Relaxed structures from a DFT study of Al on Zn's site near the interface of amorphous Al2O3 on amorphous InGaZn4O7

They can include metastable forms and reference structures, such as a clean host or a free molecule. Learned potentials proposed many of the starting structures, and made any amorphous part.

A periodic cell (Al53Ga11In11O155Zn43, net moment 1 μB), relaxed in r2SCAN:
273
Lattice="11 0 0 0 11 0 0 0 25.5228" pbc="T T T"
O 2.164 0.307 0
Zn 3.555 4.385 0.049
Al 3.609 1.335 0.058
Zn 0.541 1.321 0.198
O 5.498 3.868 0.168
O 8.548 7.739 0.168
Al 10.666 4.567 0.344
Zn 2.232 6.955 0.376
Zn 10.504 7.891 0.435
Zn 5.075 8.615 0.381
Ga 6.635 0.486 0.514
O 6.995 9.715 0.575
In 7.542 5.801 0.668
O 3.193 8.833 0.791
Zn 8.605 2.293 1.427
O 2.973 5.591 1.443
O 5.99 7.19 1.454
O 3.949 1.829 1.724
O 10.411 1.536 1.825
O 6.87 1.34 2.128
O 7.734 3.975 2.055
O 10.833 4.452 2.136
O 0.858 7.589 2.091
In 7.746 8.445 2.114
In 5.688 3.163 2.283
Zn 4.441 6.488 2.401
Zn 1.333 5.679 2.584
O 8.676 6.588 2.57
Zn 2.343 8.882 2.621
Zn 10.69 10.877 2.785
O 9.53 9.341 2.969
Ga 3.029 0.927 3.067
O 1.645 10.655 3.074
Zn 0.318 2.753 3.166
O 4.808 4.812 3.326
Zn 10.461 7.649 3.522
In 8.94 4.79 3.625
O 3.782 7.902 3.633
O 6.958 9.631 3.628
O 2.141 2.396 3.833
Zn 6.304 0.613 3.87
O 4.381 10.945 3.854
O 5.585 2.453 4.413
Zn 5.284 8.937 4.379
O 1.909 5.465 4.463
Ga 8.631 9.993 4.628
O 10.178 3.327 4.709
In 3.357 3.845 4.72
O 10.212 0.164 4.795
Zn 5.736 5.673 4.788
O 0.878 8.378 4.858
O 9.93 6.291 5.044
Zn 2.545 7.303 5.054
Zn 0.983 10.321 5.197
O 7.561 4.996 5.273
O 6.312 7.345 5.476
O 7.589 0.28 5.556
Zn 4.235 0.449 5.715
In 0.337 4.796 5.775
O 8.872 8.613 5.812
Zn 9.481 1.594 5.941
Ga 8.102 6.834 5.886
O 4.665 4.618 6.11
O 2.419 0.184 6.223
In 6.495 3.225 6.182
O 5.261 9.744 6.214
In 10.714 7.925 6.603
O 1.868 3.581 6.654
O 3.214 7.773 6.816
Al 6.53 10.781 6.902
Zn 1.559 1.658 7.032
O 5.494 1.282 7.064
O 8.227 2.457 7.149
Zn 5.201 7.986 7.072
O 0.575 6.163 7.446
O 0.697 9.498 7.481
Zn 2.682 9.588 7.534
O 10.743 1.505 7.6
O 8.69 6.895 7.725
Zn 4.704 5.09 7.997
O 6.274 4.023 8.208
Zn 2.336 6.78 8.224
O 6.958 10.008 8.416
Zn 9.746 2.897 8.55
Ga 2.002 3.845 8.522
O 5.606 6.786 8.497
Zn 4.258 1.179 8.599
Zn 0.036 10.873 8.656
Zn 7.049 2.36 8.821
Zn 7.328 5.652 8.821
O 2.608 2.129 8.884
O 3.886 10.283 8.904
Zn 10.264 5.73 8.96
O 3.137 5.141 9.131
In 8.344 8.579 9.077
O 8.803 4.49 9.343
O 0.426 4.001 9.427
O 9.554 10.14 9.737
O 2.379 7.765 9.828
O 5.7 1.429 9.941
O 8.604 2.06 10.081
Zn 5.728 10.298 10.11
O 1.201 10.989 10.246
O 10.46 7.153 10.251
O 7.541 7.162 10.373
Zn 5.534 7.306 10.368
In 2.875 9.63 10.702
Ga 8.592 0.389 10.835
In 2.156 1.724 10.983
Ga 1.103 7.285 11.041
Ga 8.443 3.7 11.112
Zn 3.482 5.133 11.229
O 4.801 8.873 11.233
O 6.618 3.931 11.338
Ga 5.42 2.507 11.396
Zn 0.427 4.426 11.384
Zn 10.813 9.998 11.415
O 7.198 10.397 11.373
O 3.717 3.214 11.519
Zn 8.987 6.99 11.698
O 3.517 0.343 11.805
O 9.618 4.969 11.831
O 4.963 6.172 11.92
O 1.725 5.796 12.042
O 1.224 8.827 12.039
O 9.813 0.447 12.197
O 0.74 2.689 12.17
O 9.42 8.666 12.646
Zn 6.481 5.327 12.766
O 8.46 2.658 12.875
Zn 4.757 7.866 12.972
Zn 7.763 9.592 13.032
O 5.647 1.649 13.127
Ga 10.194 2.013 13.14
Al 4.138 0.551 13.415
O 8.008 6.26 13.592
Zn 0.03 8.596 13.686
Zn 9.676 5.315 13.78
O 3.03 7.546 13.87
Al 2.018 6.09 14.018
Ga 7.122 2.444 14.111
Zn 1.584 2.703 14.144
Zn 4.316 3.279 14.05
O 6.349 8.338 14.101
O 2.731 4.444 14.22
O 0.232 6.684 14.222
O 3.201 1.674 14.287
O 6.191 4.094 14.325
O 4.239 9.998 14.324
O 0.208 1.274 14.433
O 10.517 3.75 14.384
O 7.217 10.65 14.605
O 1.251 9.64 14.825
Al 2.871 8.934 14.936
Al 7.578 7.324 14.965
Al 5.795 9.773 15.252
Al 0.376 0.008 15.553
O 7.803 1.903 15.759
O 9.052 7.832 15.835
Al 8.137 0.195 15.974
Al 5.898 4.789 16.049
O 4.348 5.704 16.004
O 1.83 6.023 15.982
Al 0.191 6.721 16.05
O 9.72 10.43 15.952
O 4.591 3.255 16.142
Al 10.753 3.779 16.104
Al 2.964 4.445 16.138
O 1.491 3.265 16.25
O 6.825 6.384 16.226
O 5.324 0.168 16.549
O 10.107 5.427 16.585
O 3.192 8.429 16.585
O 6.366 8.908 16.699
O 7.394 4.163 16.975
Al 9.734 8.973 16.966
O 0.912 0.533 17.064
Al 4.833 1.792 17.094
O 0.337 8.203 17.061
O 9.849 2.867 17.24
Al 3.507 6.498 17.402
Al 1.614 2.004 17.523
Al 7.956 2.541 17.524
Al 8.543 5.382 17.532
O 7.735 0.025 17.719
Al 6.417 7.466 17.794
Al 1.928 8.663 17.825
O 3.283 1.543 17.933
O 3.064 4.73 17.926
Al 6.076 10.254 17.976
O 6.16 2.339 18.196
O 5.02 6.56 18.432
O 7.778 6.609 18.568
O 2.417 7.203 18.623
O 9.473 9.431 18.666
O 2.217 10.04 18.843
O 1.089 2.941 18.921
O 8.777 1.908 19.096
Al 10.192 3.077 19.1
O 9.165 4.58 19.086
O 5.976 8.826 19.078
Al 8.934 0.144 19.238
O 5.083 0.139 19.325
Al 3.323 0.354 19.251
Al 2.502 4.185 19.48
Al 5.733 3.092 19.715
O 6.446 4.688 20.048
O 3.933 3.098 20.1
O 1.126 5.294 20.067
Al 8.176 5.621 20.149
Al 5.183 5.927 20.075
O 0.721 8.41 20.146
Al 9.994 8.501 20.062
O 10.667 0.253 20.263
Al 2.014 6.961 20.332
Al 1.176 10.144 20.422
O 9.337 6.986 20.469
O 3.561 5.573 20.633
Al 5.031 8.64 20.569
O 7.748 10.805 20.555
O 2.439 0.426 20.793
Al 6.096 0.341 20.864
O 10.522 3.03 20.941
O 3.3 8.333 20.981
O 5.9 2.066 21.146
O 5.846 7.152 21.187
Al 0.559 4.363 21.424
O 9.51 9.183 21.644
Al 10.733 1.43 21.671
O 5.288 9.98 21.663
Al 4.25 2.623 21.843
O 2.174 3.755 22.046
O 8.355 5.541 22.023
O 1.821 6.634 22.142
Al 9.019 7.289 22.191
Al 8.396 10.481 22.228
O 0.943 10.061 22.361
O 9.224 1.125 22.527
Al 3.273 5.327 22.509
Al 2.342 0.313 22.585
O 3.954 1.142 22.774
O 4.701 4.075 22.813
Al 2.963 8.062 22.753
O 1.057 1.608 22.939
O 6.827 0.315 22.998
O 10.772 4.812 22.963
O 7.621 7.927 23.006
Al 5.962 7.207 23.083
O 4.199 6.819 23.16
Al 8.94 4.574 23.34
O 10.426 7.487 23.28
O 7.537 3.371 23.397
Al 10.606 9.304 23.376
Al 5.059 10.558 23.391
O 3.246 9.84 23.495
Al 7.888 1.653 23.556
Al 0.807 6.347 23.662
Al 1.637 3.253 23.778
O 8.953 9.939 23.896
Al 6.023 4.204 24.004
O 2.269 5.08 24.093
O 5.74 8.855 24.097
O 6.516 5.869 24.214
O 1.93 7.855 24.234
Al 7.689 8.878 24.553
O 3.008 2.723 24.774
Al 2.109 9.56 25.018
O 5.037 0.403 25.09
O 0.38 3.15 25.102
O 9.058 4.726 25.122
O 0.285 9.529 25.09
O 8.004 1.467 25.282
O 0.329 6.134 25.43

A periodic cell (Al53Ga11In11O155Zn43, charge +1), relaxed in r2SCAN:
273
Lattice="11 0 0 0 11 0 0 0 25.5228" pbc="T T T"
O 2.143 0.312 0.012
Zn 3.506 4.404 0.014
Al 3.578 1.347 0.052
O 5.432 3.856 0.068
Zn 0.521 1.337 0.171
O 8.54 7.774 0.201
Al 10.649 4.585 0.321
Zn 2.305 6.939 0.311
Zn 10.516 7.904 0.449
Zn 5.078 8.604 0.405
Ga 6.618 0.515 0.454
In 7.561 5.853 0.615
O 6.979 9.748 0.627
O 3.19 8.823 0.777
Zn 8.601 2.346 1.387
O 2.979 5.606 1.452
O 5.994 7.178 1.485
O 3.931 1.839 1.721
O 10.392 1.574 1.809
O 7.711 4.044 1.919
O 6.765 1.444 2.053
In 5.645 3.241 2.091
O 10.777 4.458 2.114
O 0.798 7.628 2.114
In 7.729 8.452 2.169
Zn 1.272 5.72 2.514
Zn 4.477 6.425 2.477
O 8.752 6.639 2.618
Zn 2.339 8.85 2.59
Zn 10.712 10.922 2.763
O 9.473 9.457 2.992
Ga 3.03 0.953 3.086
Zn 0.335 2.79 3.143
O 1.672 10.639 3.05
O 4.822 4.695 3.312
Zn 10.393 7.718 3.542
Zn 6.274 0.444 3.624
In 8.888 4.784 3.606
O 3.74 7.852 3.639
O 2.106 2.4 3.828
O 6.916 9.527 3.751
O 4.402 10.895 3.813
O 1.779 5.437 4.395
Zn 5.165 8.957 4.4
Ga 8.632 10.245 4.614
O 10.239 3.385 4.719
O 10.358 0.232 4.791
In 3.319 3.888 4.791
O 7.701 0.871 4.887
O 7.417 4.185 4.922
Zn 5.893 5.291 4.901
O 0.825 8.336 4.892
O 4.875 2.429 4.957
Zn 2.51 7.185 5.043
Zn 1.06 10.297 5.088
O 9.716 6.308 5.152
O 6.501 7.046 5.436
Zn 4.308 0.676 5.639
In 0.286 4.859 5.785
Zn 9.649 1.694 5.876
O 8.938 8.925 5.868
In 6.718 2.557 6.027
O 4.289 5.298 6.042
Ga 8.201 7.218 5.955
O 2.504 0.161 6.122
O 5.139 9.327 6.301
O 1.835 3.589 6.648
In 10.748 8.017 6.702
Zn 5.033 7.373 6.801
O 3.058 7.709 6.818
Zn 1.636 1.629 6.91
O 5.535 0.913 7.218
O 8.378 2.227 7.265
Zn 2.7 9.554 7.37
O 0.534 6.148 7.452
O 10.884 1.546 7.606
O 0.756 9.528 7.587
O 8.86 7.119 7.75
Al 5.527 10.197 7.724
O 6.169 3.705 7.918
Zn 4.647 4.819 7.896
Zn 2.323 6.69 8.244
Ga 1.917 3.804 8.518
O 5.622 6.534 8.49
Zn 9.788 2.865 8.573
Zn 4.287 1.366 8.677
O 3.981 10.288 8.716
Zn 0.066 10.936 8.678
Zn 7.093 2.205 8.786
Zn 7.181 5.439 8.756
O 2.592 2.123 8.906
O 6.718 9.699 8.851
Zn 10.185 5.781 8.963
O 3.119 5.056 9.105
In 8.398 8.563 9.249
O 8.726 4.517 9.267
O 0.351 4.016 9.418
O 2.433 7.712 9.829
O 9.557 10.212 9.77
O 5.737 1.401 10.007
O 8.644 2.096 10.111
O 1.303 10.977 10.237
O 10.474 7.182 10.268
Zn 5.574 7.283 10.308
O 7.548 7.125 10.457
In 2.931 9.602 10.607
Zn 5.812 10.378 10.565
Ga 8.69 0.465 10.944
In 2.21 1.706 11.047
Ga 1.132 7.287 11.044
Ga 8.449 3.724 11.099
Zn 3.497 5.133 11.197
O 4.815 8.835 11.221
O 6.629 3.972 11.294
Ga 5.464 2.537 11.426
Zn 0.449 4.431 11.381
Zn 10.891 10.007 11.409
O 3.75 3.212 11.493
O 3.66 0.304 11.729
O 7.309 10.595 11.666
O 9.634 4.965 11.808
Zn 8.998 6.987 11.751
O 4.967 6.171 11.9
O 1.743 5.794 12.032
O 1.295 8.835 12.02
O 9.997 0.504 12.201
O 0.797 2.718 12.184
O 9.497 8.685 12.64
Zn 6.49 5.354 12.757
O 8.473 2.644 12.861
Zn 4.78 7.842 12.977
O 5.672 1.678 13.146
Ga 10.233 2.074 13.179
Zn 7.894 9.582 13.175
Al 4.188 0.537 13.386
O 8.03 6.275 13.592
Zn 0.106 8.608 13.679
Zn 9.7 5.343 13.777
O 3.048 7.553 13.87
Al 2.044 6.093 14.024
Ga 7.155 2.463 14.127
Zn 4.337 3.271 14.058
O 6.368 8.34 14.11
O 3.196 1.663 14.18
Zn 1.609 2.722 14.166
O 2.756 4.447 14.22
O 0.254 6.692 14.212
O 6.217 4.113 14.318
O 4.269 10.003 14.314
O 10.514 3.77 14.376
O 0.213 1.329 14.495
O 7.236 10.651 14.66
O 1.285 9.675 14.816
Al 2.897 8.947 14.932
Al 7.587 7.325 14.98
Al 5.807 9.777 15.273
Al 0.393 0.024 15.568
O 7.821 1.918 15.772
O 9.063 7.845 15.831
Al 8.161 0.214 16.008
Al 5.915 4.796 16.048
O 4.366 5.706 16.006
O 1.845 6.027 15.974
Al 0.206 6.727 16.047
O 9.739 10.44 15.961
O 4.593 3.243 16.123
Al 10.758 3.782 16.102
Al 2.98 4.452 16.139
O 1.502 3.275 16.249
O 6.845 6.384 16.238
O 5.322 0.17 16.559
O 10.113 5.435 16.572
O 3.211 8.439 16.579
O 6.37 8.908 16.714
O 7.4 4.171 16.977
O 0.354 8.216 17.046
Al 9.747 8.979 16.969
O 0.929 0.535 17.082
Al 4.841 1.796 17.105
O 9.857 2.874 17.242
Al 3.522 6.507 17.404
Al 1.618 2.016 17.531
Al 7.961 2.557 17.539
Al 8.545 5.399 17.525
O 7.736 0.035 17.737
Al 6.424 7.478 17.811
Al 1.943 8.676 17.815
O 3.288 1.557 17.936
O 3.078 4.739 17.921
Al 6.078 10.26 17.987
O 6.163 2.353 18.201
O 5.027 6.569 18.438
O 7.788 6.624 18.572
O 2.422 7.214 18.613
O 9.475 9.437 18.668
O 2.228 10.044 18.844
O 1.091 2.957 18.923
O 8.782 1.919 19.101
Al 10.195 3.09 19.097
O 9.168 4.593 19.079
O 5.98 8.836 19.091
Al 8.934 0.153 19.248
O 5.082 0.149 19.329
Al 3.322 0.364 19.25
Al 2.505 4.201 19.474
Al 5.734 3.108 19.72
O 3.931 3.115 20.091
O 6.449 4.702 20.05
O 1.126 5.31 20.051
Al 8.181 5.635 20.145
Al 5.184 5.94 20.082
O 0.719 8.42 20.143
Al 9.992 8.511 20.067
O 10.663 0.259 20.261
Al 2.009 6.977 20.321
Al 1.176 10.151 20.415
O 9.342 6.996 20.477
O 3.556 5.593 20.627
Al 5.025 8.654 20.572
O 7.743 10.816 20.563
O 2.431 0.44 20.788
Al 6.09 0.352 20.865
O 10.516 3.045 20.939
O 3.293 8.351 20.974
O 5.89 2.077 21.151
O 5.838 7.168 21.197
Al 0.559 4.38 21.405
Al 10.724 1.44 21.66
O 9.503 9.193 21.653
O 5.285 9.991 21.671
Al 4.229 2.637 21.832
O 2.168 3.767 22.036
O 8.338 5.562 22.019
O 1.811 6.65 22.133
Al 9.005 7.308 22.195
Al 8.386 10.489 22.235
O 0.941 10.064 22.362
O 9.217 1.135 22.518
Al 3.264 5.35 22.493
Al 2.33 0.324 22.578
Al 2.946 8.086 22.741
O 3.937 1.161 22.771
O 4.688 4.101 22.779
O 1.042 1.616 22.932
O 10.777 4.828 22.946
O 6.817 0.33 23.01
O 7.613 7.948 23.025
Al 5.95 7.239 23.087
O 4.185 6.847 23.163
Al 8.951 4.583 23.307
O 10.408 7.498 23.293
O 7.538 3.392 23.377
Al 10.596 9.316 23.38
Al 5.041 10.576 23.39
Al 7.883 1.675 23.535
O 3.238 9.855 23.496
Al 0.793 6.366 23.653
Al 1.609 3.261 23.756
Al 6.017 4.232 23.946
O 8.944 9.958 23.908
O 2.26 5.099 24.079
O 5.742 8.878 24.125
O 6.494 5.893 24.213
O 1.913 7.874 24.221
Al 7.68 8.905 24.574
O 2.959 2.729 24.774
Al 2.098 9.571 25.015
O 5.009 0.422 25.078
O 0.345 3.163 25.078
O 9.064 4.777 25.076
O 0.275 9.543 25.094
O 8.007 1.486 25.264
O 0.349 6.147 25.44

A periodic cell (Al53Ga11In11O155Zn43, charge +1), relaxed in r2SCAN:
273
Lattice="11 0 0 0 11 0 0 0 25.5228" pbc="T T T"
O 2.156 0.299 0.027
Zn 3.553 4.391 0.041
Al 3.599 1.33 0.062
Zn 0.535 1.318 0.194
O 5.513 3.897 0.173
O 8.537 7.704 0.158
Al 10.661 4.56 0.371
Zn 2.231 6.946 0.38
Zn 10.499 7.883 0.416
Zn 5.075 8.608 0.364
Ga 6.636 0.473 0.498
In 7.513 5.769 0.638
O 6.994 9.703 0.556
O 3.198 8.823 0.799
Zn 8.589 2.293 1.418
O 5.988 7.157 1.427
O 2.97 5.583 1.454
O 3.925 1.839 1.73
O 10.397 1.55 1.837
O 6.839 1.344 2.11
O 7.735 3.974 2.073
O 0.868 7.583 2.112
In 7.742 8.407 2.076
O 10.822 4.446 2.176
In 5.675 3.175 2.262
Zn 4.434 6.51 2.396
Zn 1.333 5.681 2.593
O 8.71 6.595 2.619
Zn 2.358 8.88 2.622
Zn 10.672 10.877 2.761
O 9.524 9.346 2.918
Ga 3.003 0.928 3.062
O 1.622 10.647 3.073
Zn 0.284 2.74 3.199
O 4.82 4.845 3.318
Zn 10.435 7.642 3.512
O 6.923 9.56 3.561
In 8.924 4.782 3.652
O 3.789 7.904 3.656
Zn 6.211 0.588 3.806
O 2.113 2.389 3.848
O 4.324 10.919 3.853
O 5.462 2.491 4.361
Zn 5.325 8.897 4.427
O 1.927 5.442 4.47
Ga 8.593 9.977 4.54
In 3.398 3.811 4.667
O 10.2 0.148 4.796
O 10.146 3.304 4.774
Zn 5.726 5.661 4.811
O 0.856 8.341 4.879
O 9.924 6.242 5.086
Zn 2.551 7.303 5.067
Zn 0.95 10.292 5.137
O 7.558 0.34 5.302
O 7.544 4.94 5.309
O 6.298 7.318 5.509
Zn 4.159 0.278 5.745
O 8.869 8.595 5.719
In 0.36 4.789 5.772
Ga 8.084 6.834 5.879
Zn 9.395 1.548 5.965
O 4.621 4.611 6.12
O 2.322 0.13 6.243
In 6.373 3.173 6.184
O 5.443 9.835 6.212
In 10.672 7.899 6.608
O 1.829 3.556 6.668
O 3.24 7.819 6.816
Al 6.674 0.115 6.88
O 5.285 1.35 6.963
Zn 1.52 1.643 7.033
Zn 5.242 8.155 7.125
O 7.823 1.875 7.181
O 0.594 6.143 7.447
O 10.669 1.53 7.603
O 0.629 9.429 7.567
Zn 2.592 9.571 7.587
O 8.714 6.966 7.711
Zn 4.776 5.177 7.976
O 6.362 4.096 8.157
Zn 2.362 6.795 8.21
O 6.989 10.166 8.38
Ga 2.063 3.849 8.516
O 5.647 6.87 8.479
Zn 4.24 1.173 8.591
Zn 0.005 10.866 8.665
Zn 9.95 2.853 8.782
Zn 7.405 5.696 8.813
O 2.578 2.109 8.867
Zn 7.084 2.458 8.908
O 3.872 10.274 8.888
Zn 10.317 5.73 8.99
In 8.271 8.66 9.042
O 3.191 5.157 9.092
O 8.868 4.444 9.278
O 0.51 4.004 9.48
O 2.41 7.763 9.827
O 9.543 10.144 9.756
O 5.692 1.472 9.921
O 8.648 2.077 10.13
Zn 5.729 10.344 10.085
O 1.19 0.001 10.237
O 10.504 7.134 10.273
O 7.577 7.174 10.331
Zn 5.555 7.329 10.365
In 2.884 9.639 10.705
Ga 8.592 0.389 10.86
In 2.15 1.733 10.983
Ga 1.14 7.294 11.052
Ga 8.45 3.706 11.155
Zn 3.504 5.153 11.225
O 4.819 8.897 11.221
O 6.622 3.945 11.307
Ga 5.405 2.524 11.396
Zn 10.815 10.001 11.428
O 7.19 10.395 11.364
O 3.702 3.232 11.469
Zn 0.456 4.446 11.45
Zn 9.01 7.018 11.683
O 3.53 0.36 11.783
O 9.624 4.981 11.816
O 4.985 6.193 11.904
O 1.759 5.807 12.047
O 1.245 8.845 12.037
O 9.813 0.45 12.216
O 0.731 2.684 12.172
O 9.431 8.686 12.635
Zn 6.481 5.334 12.771
O 8.454 2.668 12.885
Zn 4.764 7.888 12.969
Zn 7.763 9.597 13.036
O 5.647 1.662 13.113
Ga 10.19 2.019 13.162
Al 4.145 0.552 13.402
O 8.014 6.275 13.574
Zn 0.034 8.602 13.692
Zn 9.676 5.331 13.784
O 3.042 7.554 13.867
Al 2.034 6.096 14.035
Ga 7.116 2.445 14.123
Zn 4.32 3.278 14.083
O 6.362 8.351 14.091
Zn 1.587 2.7 14.156
O 2.732 4.441 14.22
O 0.238 6.688 14.209
O 3.203 1.675 14.265
O 6.19 4.101 14.321
O 4.245 10.002 14.312
O 0.207 1.282 14.448
O 10.511 3.756 14.376
O 7.216 10.669 14.597
O 1.255 9.647 14.821
Al 2.876 8.94 14.938
Al 7.582 7.33 14.962
Al 5.799 9.784 15.253
Al 0.373 0.007 15.561
O 7.803 1.908 15.762
O 9.068 7.826 15.822
O 9.717 10.426 15.948
Al 8.137 0.199 15.976
O 4.342 5.701 16.003
O 1.824 6.026 15.975
Al 0.183 6.727 16.044
O 4.594 3.253 16.146
Al 10.749 3.777 16.101
Al 2.958 4.447 16.144
Al 5.898 4.796 16.055
O 1.488 3.264 16.248
O 6.816 6.391 16.212
O 5.325 0.169 16.546
O 10.108 5.425 16.578
O 3.194 8.432 16.585
O 6.385 8.913 16.692
O 7.394 4.168 16.975
Al 9.733 8.971 16.966
O 0.908 0.53 17.071
Al 4.835 1.791 17.104
O 0.339 8.206 17.058
O 9.845 2.869 17.241
Al 3.511 6.499 17.407
Al 1.61 2.003 17.526
Al 7.954 2.543 17.532
Al 8.554 5.374 17.539
O 7.734 0.031 17.721
Al 6.42 7.466 17.79
Al 1.929 8.663 17.826
O 3.28 1.543 17.932
O 3.059 4.732 17.926
Al 6.077 10.254 17.974
O 6.161 2.343 18.202
O 5.026 6.551 18.427
O 7.782 6.606 18.56
O 2.42 7.204 18.625
O 9.469 9.429 18.666
O 2.219 10.039 18.847
O 1.087 2.941 18.922
O 8.778 1.908 19.101
Al 10.194 3.074 19.105
O 9.168 4.577 19.09
O 5.964 8.825 19.07
Al 8.934 0.144 19.241
O 5.082 0.142 19.319
Al 3.32 0.356 19.253
Al 2.499 4.184 19.481
Al 5.733 3.092 19.724
O 3.93 3.097 20.1
O 6.448 4.688 20.055
O 1.124 5.29 20.074
Al 5.181 5.926 20.073
O 0.718 8.406 20.147
Al 9.991 8.499 20.062
Al 8.176 5.618 20.151
O 10.665 0.248 20.266
Al 2.009 6.96 20.334
Al 1.175 10.14 20.422
O 9.329 6.986 20.469
O 3.559 5.571 20.634
Al 5.022 8.642 20.565
O 7.747 10.8 20.558
O 2.435 0.428 20.796
Al 6.094 0.338 20.855
O 10.523 3.024 20.948
O 3.293 8.332 20.986
O 5.893 2.06 21.153
O 5.839 7.155 21.182
Al 0.56 4.356 21.43
Al 10.732 1.423 21.675
O 9.515 9.177 21.651
O 5.28 9.985 21.658
Al 4.237 2.617 21.844
O 8.369 5.531 22.028
O 2.175 3.749 22.055
O 1.817 6.629 22.148
Al 9.022 7.281 22.193
Al 8.393 10.471 22.23
O 0.943 10.057 22.365
O 9.223 1.115 22.53
Al 3.271 5.324 22.508
Al 2.337 0.309 22.587
O 3.947 1.139 22.784
O 4.694 4.067 22.815
Al 2.958 8.058 22.758
O 6.826 0.305 23.011
O 1.051 1.603 22.956
O 10.78 4.795 22.98
O 7.618 7.923 22.995
Al 5.957 7.206 23.069
O 4.195 6.813 23.162
Al 8.947 4.562 23.345
O 10.423 7.478 23.293
O 7.539 3.363 23.401
Al 10.604 9.299 23.372
Al 5.053 10.559 23.387
O 3.24 9.837 23.505
Al 7.888 1.645 23.555
Al 0.807 6.338 23.671
Al 1.632 3.252 23.786
O 8.953 9.928 23.901
Al 6.023 4.199 23.986
O 2.268 5.079 24.101
O 5.735 8.848 24.085
O 6.519 5.862 24.192
O 1.927 7.848 24.244
Al 7.685 8.866 24.541
O 3.008 2.723 24.781
Al 2.107 9.554 25.024
O 5.028 0.397 25.097
O 0.386 3.15 25.13
O 9.056 4.704 25.138
O 0.281 9.524 25.097
O 8.009 1.46 25.282
O 0.326 6.125 25.45
